Computed values

Compound; Space group; Case; Theory; Remark; Result
Rh; Fm-3m; step along [1-10] on the (110) surface, unreconstructed, one layer high, from the vicinal (7 7 -1) surface with terraces 13.2 Å wide; RPBE on rescaled PBEsol geometries; "the same calculation in r2SCAN+rVV10 missed its lab check; not converged with the slab's thickness or the k-mesh"; "step formation energy per period -5 meV; step formation energy per length -1.8 meV/Å"
Cu substituting for Co at the Σ3 (112)[1-10] symmetric tilt grain boundary of fluorite CoSi2; -; 0.96 solute atoms per nm²; r2SCAN; -; "shortest Cu-Si distance 2.31 Å; shortest Cu-Co distance 2.41 Å; Bader charge of the Cu solute -0.65 e; expansion normal to the boundary, relative to the clean one 0.02 Å"
a free-standing (110) film of 6 cation layers cut from rutile (P42/mnm) TiO2; -; 2×1 cell, bare, doped with 1 Hf for Ti per 38 Å² cell, dopants in the second cation layer; LDA on r2SCAN+rVV10 geometries; the same calculation in r2SCAN+rVV10 missed its lab check; segregation energy from the film's middle (negative if favorable) -0.027 eV per Hf
RhAl (CsCl prototype), Σ3 (111)[1-10] symmetric tilt grain boundary, Nb on Rh site; -; substituting on the most open Rh site, one solute atom per 0.61 nm²; r2SCAN; not checked against measurements; segregation energy from a substitutional site in bulk RhAl (negative if bound) -1.62 eV
4H-SiC; P63mc; complex of the oxygen interstitial and a beryllium-for-silicon substitution, in its lowest form at each charge; HSE06; not checked against measurements; "change in formation energy at a hydrostatic volume change of -1.5% (charge 0) 101 meV; change in formation energy at a hydrostatic volume change of +1.5% (charge 0) -101 meV; change in formation energy at -2% biaxial strain in the (001) plane (charge 0) 129 meV; change in formation energy at +2% biaxial strain in the (001) plane (charge 0) -152 meV; change in formation energy at -1% strain under uniaxial stress along [100] in the most favourable orientation (charge 0) -130 meV; change in formation energy at +1% strain under uniaxial stress along [100] in the most favourable orientation (charge 0) -109 meV"
α-Al2O3; R-3c; Ca on Al's site next to Cl on O's site, charge +2, spin 1, about C1 symmetry, nucleus: Al with 6 O at 1.78 to 2.24 Å, 2.24 Å from the atom with the most spin; DD-PBE0 on HSE06 geometries; -; "quadrupole coupling eQVzz/h of ²⁷Al -7.79 MHz; net spin on the atom (in its Voronoi cell) -0.007 electrons"
La atom dissolved interstitially in amorphous ZrSiO4; -; charge +3, mean over cells; r2SCAN; "not checked against measurements; a learned potential made the glass"; barrier to migrate 10 Å from its lowest site 3.22 eV
vitreous TiSi2O6; -; one He atom, at one cell's lowest site, centred 2.98 Å from the nearest atom of the undisturbed glass, closest contact He to O 2.98 Å; rev-vdW-DF2 on r2SCAN+rVV10 geometries; "not checked against measurements; a learned potential made the glass"; solution energy (from the free gas, negative if bound) -0.05 eV